Simulation summary

Formula	Symmetry	System	Functional	Remark	Result
In2Ga2AsP3	P3m1, no. 156	-	HSE06	-	average volume per atom 23.6 Å³ per atom
Ca2Pd3	Immm	-	r2SCAN+rVV10	-	E_form -0.66 eV atom⁻¹
SrCoO6Br	P312, no. 149	uniaxial strain ∥ [0001]: +0.5%	r²SCAN	without LO-TO splitting	highest Γ-point phonon frequency 710 cm-1
Ga2AlB2P5	Cm, no. 8	-	MACE-MPA-0 (machine-learned potential)	without LO-TO splitting	highest Γ-point phonon frequency 506 cm-1
Hg5Se4Te	R-3m, no. 166	-	r²SCAN	without LO-TO splitting	highest Γ-point phonon frequency 135 cm-1
Ca2AgAlS4	I-42m, no. 121	-	r2SCAN+D3(BJ)	-	directionally averaged hole effective mass (harmonic mean) 1.819 mₑ; highest Γ-point phonon frequency of the simulation cell 423.0 cm-1
Ti2PtAg	P4/mmm, no. 123	-	r²SCAN	-	E_form -0.40 eV atom⁻¹
CaY2AlO	P4/mmm, no. 123	-	SevenNet-0 (machine-learned potential)	-	average volume per atom 21.5 Å³ per atom